Compound, Case, Theory, Remark, Result
silicon-rich amorphous SiN:H network in which H makes up 13% of the atoms (Si52N56H16 cell), "reaction Si-H + HCl → Si-Cl + H2 of one molecule with one Si-H bond, at one 1.48 Å bond picked as typical, with the attacked Si bonded to 1 H and 3 N, and the leaving H to 1 Si", rev-vdW-DF2 on r2SCAN+rVV10 geometries, "barely checked against measurements; the glass is a bond-switching model; probably about 0.2 eV too low, to judge by coupled cluster on molecules", transition-state energy (relative to the free gas and the empty glass) 1.22 eV; activation barrier (from the molecule's lowest state beside the bond) 1.65 eV
"hydroxylated monoclinic HfO2(-111), with 2.3 terminal OH and 2.3 bridging OH per nm²", "reaction O-H* + WCl5 → O-WCl4* + HCl (first ligand exchange), 1.31 nm² cell", rev-vdW-DF2//r2SCAN+rVV10, r2SCAN+rVV10 missed its lab check on barriers; a higher saddle may lie on the way, transition-state energy (relative to the separated reactants) -1.42 eV; reverse barrier (from the adsorbed products) 1.13 eV
phosphosilicate glass with one P to eight Si (modelled as Si32P4O74), "reaction P=O + HCl → P(Cl)-OH of one molecule with one P=O bond, lowest found in a search over such bonds", r2SCAN+rVV10, "barely checked against measurements; the glass is a bond-switching model; probably about 0.2 eV too low, to judge by coupled cluster on molecules", transition-state energy (relative to the free gas and the empty glass) 0.71 eV
amorphous LaAlO3, "reaction Al-O + H2S → Al-SH + H-O of one molecule with one Al-O bond, at one 1.73 Å bond picked for a low transition state, with the attacked Al bonded to 4 O, and the leaving O to 2 Al and 1 La at angles of 114° and 138° to the bond", PBE0-D3(BJ) on r2SCAN+rVV10 geometries, "barely checked against measurements; a learned potential made the glass; other bonds change too; probably about 0.2 eV too low, to judge by coupled cluster on molecules; the search is unsure in glasses with a metal; the attacked bond doesn't fully break; includes a lasting rearrangement of the glass", transition-state energy (relative to the free gas and the empty glass) 0.83 eV
hydroxylated α-cristobalite SiO2(101) with 4.9 single silanols per nm², "reaction O-GaEt2* + O3 → O-GaEt(CH2CH2-OOOH)* (oxidant's insertion; following O-H* + GaEt3 → O-GaEt2* + C2H6; the grafted Ga is bonded to one O and one OH of the surface), 1.63 nm² cell", RPBE//r2SCAN+rVV10, not checked against measurements; a higher saddle may lie on the way; a lower path may exist; one determinant describes ozone poorly, transition-state energy (relative to the separated reactants) 0.23 eV; reverse barrier 1.61 eV
bare Cu2O(111), "reaction InMe3 → InMe2* + Me* (dissociative adsorption), 1.24 nm² cell", rev-vdW-DF2//r2SCAN+rVV10, r2SCAN+rVV10 missed its lab check on barriers; a lower path may exist; the reference surface relaxed to a lower form; the surface rearranged as it relaxed, transition-state energy (relative to the separated reactants) -1.38 eV; reverse barrier 0.33 eV
Si4O5N2 with an amorphous structure, "reaction Si-N + H2 → Si-H + H-N of one molecule with one Si-N bond, at one 1.84 Å bond picked for a low transition state and for a low product, with the attacked Si bonded to 3 O and 1 N, and the leaving N to 3 Si at angles of 110° and 142° to the bond", r2SCAN on r2SCAN+rVV10 geometries, "barely checked against measurements; a learned potential made the glass; probably about 0.2 eV too low, to judge by coupled cluster on molecules", transition-state energy (relative to the free gas and the empty glass) 1.32 eV; activation barrier (from the molecule's lowest state beside the bond) 0.89 eV
borosilicate glass with a 4:15 molar ratio of boron to silicon (model composition Si30B8O72), "reaction B-O + H2 → B-H + H-O of one molecule with one B-O bond, at one 1.37 Å bond picked for a low transition state, with the attacked B bonded to 3 O, and the leaving O to 1 B and 1 Si at an angle of 124° to the bond", rev-vdW-DF2 on r2SCAN+rVV10 geometries, "barely checked against measurements; the glass is a bond-switching model; probably about 0.2 eV too low, to judge by coupled cluster on molecules", transition-state energy (relative to the free gas and the empty glass) 1.76 eV; activation barrier (from the molecule's lowest state beside the bond) 1.80 eV